With r²SCAN, we obtain for Hf3Ni2Cu4 (space group P-62m, #189) an electronic density of states at the Fermi level N(EF) of 0.50 per eV per atom.